{"compound": "TbHo2BiO3", "space_group": "#12", "method": "r²SCAN", "volume [Å³ per atom]": 19}
{"compound": "Ti3Pd8In5", "space_group": "#221", "method": "r²SCAN", "width of the hyperbolic range of photon energy [eV]": 0.00, "chroma C*": 8, "lightness L*": 77, "redness a*": -3, "yellowness b*": 7, "least plasma energy over polarisations [eV]": 4.06}
{"compound": "K3Cu3P2", "space_group": "#166", "method": "DD-r2SCANH with spin-orbit coupling", "computed band gap [eV]": 2.3}
{"compound": "Na2CdPb", "space_group": "F-43m", "method": "r2SCAN, for the best-conducting or the mean polarisation", "remark": "above a zero of ε1 at 0.42 eV that is too damped to count", "energy of the lowest plasmon for the best-conducting or the mean polarisation [eV]": 9.15}
{"compound": "Na2(N3)Cl", "space_group": "R-3m", "method": "HSE06", "computed band gap [eV]": 5.7}
{"compound": "Li2AcSbS4", "space_group": "#5", "method": "HSE06", "net moment [μB per atom]": 0.0}
{"compound": "BaMn2Ge2O7", "space_group": "#63", "method": "r²SCAN", "volume [Å³ per atom]": 16}
{"compound": "Ti2Ta2CuGe", "space_group": "F222", "method": "r²SCAN", "computed band gap [eV]": 0.0}
{"compound": "RbK2CuSi4", "space_group": "#40", "method": "r²SCAN", "frequency of the strongest Raman line [cm⁻¹]": 491, "scattering efficiency of the strongest Raman line above 50 cm⁻¹ [10⁻⁹ per cm and steradian]": 2290.8, "scattering efficiency of all the Raman lines above 50 cm⁻¹, longitudinal ones aside [10⁻⁹ per cm and steradian]": 6025.6, "share of the strongest Raman line in the area of all above 50 cm⁻¹, longitudinal ones aside [%]": 38, "highest vibration at Γ, without the longitudinal shift [cm⁻¹]": 491}
{"compound": "Ra4PtGa2", "space_group": "#164", "method": "r²SCAN", "volume [Å³ per atom]": 45}
{"compound": "NiTl", "space_group": "#191", "method": "r2SCAN+rVV10", "volume [Å³ per atom]": 18}
{"compound": "RbGaO2", "space_group": "#64", "method": "r²SCAN", "energy of formation [eV per atom]": -2.0}
{"compound": "cation-ordered rock-salt lithium orthoniobate", "method": "r²SCAN", "electronic permittivity by r2SCAN": 3.70}
{"compound": "SrCu2S2", "space_group": "#164", "method": "r²SCAN", "density [g/cm³]": 5.00, "cohesive energy [eV/atom]": 4.18}
{"compound": "SrCaPb4Sn2", "space_group": "#123", "method": "r²SCAN", "share of sunlight that a flat surface absorbs [%]": 18, "plasmonic quality −ε1/ε2 at 532 nm": 1.88, "reflectance at 532 nm [%]": 82, "transmittance of daylight through a film 10 nm thick [%]": 22, "contrast of the reflectance between polarisations at 532 nm [points]": 2}
{"compound": "MnFeAl2", "space_group": "#123", "method": "r²SCAN", "energy of formation [eV per atom]": -0.3}
{"compound": "magnesium fluorosilicate", "space_group": "#148", "method": "r²SCAN", "static permittivity": 4}
{"compound": "Na3Ga5S6", "space_group": "#12", "method": "r2SCAN, of the electrons alone, at long wavelengths", "refractive index": 2.331, "birefringence": 0.159}
{"compound": "Th3In", "space_group": "#221", "method": "r²SCAN", "root-mean-square Fermi velocity [10⁵ m/s]": 4.70}
{"compound": "Li4TiGeO6", "space_group": "#15", "method": "r²SCAN", "density [g/cm³]": 3.92, "energy above competing phases [meV/atom]": 23, "cohesive energy [eV/atom]": 5.14}
{"compound": "HfGe2O6", "space_group": "P-31m", "method": "HSE06", "computed band gap [eV]": 5.9}
{"compound": "HgWO4", "space_group": "C2/c", "method": "r2SCAN with independent particles and HSE06's gap, at 589 nm", "birefringence at 589 nm, if that lies below the direct gap": 0.265, "refractive index at 589 nm, if that lies below the direct gap": 2.24}
{"compound": "Sc2Rh4PbBi", "space_group": "#123", "method": "PBEsol", "density [g/cm³]": 11.30, "states at Fermi level [per eV per atom]": 0.40}
{"compound": "ThPtPb", "space_group": "F-43m", "method": "r²SCAN", "net moment [μB per atom]": 0.0}
{"compound": "NaAlSiO4", "space_group": "#1", "experiment": "NaAlSiO4 (high carnegieite, cubic): refractive index 1.51 (at 589 nm, high-temperature form); NaAlSiO4 (nepheline, P63): size of the birefringence 0.005 (single crystal, at 589 nm)", "method": "r2SCAN, on the structure from r2SCAN+rVV10, of the electrons alone, at long wavelengths", "refractive index in r2SCAN": 1.498, "birefringence in r2SCAN": 0.023}
{"compound": "TlAlS2", "space_group": "#140", "method": "HSE06", "computed least direct gap [eV]": 1.30}
{"compound": "Sc7Ru6Cl2", "space_group": "#139", "method": "r2SCAN+rVV10, from the Fermi surface", "mean plasma frequency [eV]": 4.30}
{"compound": "ZrRuSn", "space_group": "#189", "method": "r²SCAN", "density [g/cm³]": 9.18, "energy above competing phases [meV/atom]": 41, "cohesive energy [eV/atom]": 5.65, "states at Fermi level [per eV per atom]": 0.36}
{"compound": "Tl3TmU5O18", "space_group": "#2", "method": "r²SCAN", "shear modulus [GPa]": 59, "Young's modulus [GPa]": 151}
{"compound": "SrNd3ON3", "space_group": "#123", "method": "r²SCAN", "density [g/cm³]": 6.99, "energy above competing phases [meV/atom]": 26}
{"compound": "AgCuZrS3", "space_group": "Pmma", "method": "HSE06", "energy of formation [eV per atom]": -1.0}
{"compound": "SrLaBr5", "space_group": "P63/m", "method": "r²SCAN", "lattice thermal conductivity in its best direction at 300 K by the Boltzmann equation in r2SCAN [W/(m K)]": 0.80, "free path beyond which half of the heat is carried at 300 K by the Boltzmann equation in r2SCAN [nm]": 13.5, "mean lattice thermal conductivity with one isotope of each element at 300 K by the Boltzmann equation in r2SCAN [W/(m K)]": 0.72, "share of the heat-carrying phonons' scattering that is by four-phonon collisions at 300 K by the Boltzmann equation in r2SCAN [%]": 5}